Calculated properties

| Compound | Space group | Method | Calculated direct gap Eg^dir [eV] | Bandgap calculated with spin–orbit coupling (SOC) [eV] | Density [g cm⁻³] | Formation energy ΔEcp relative to the most competing phases [meV/atom] |
|---|---|---|---|---|---|---|
| TlAg2InS4 | I-4 | r2SCANh | 0.87 | 0.87 | 5.49 | 1 |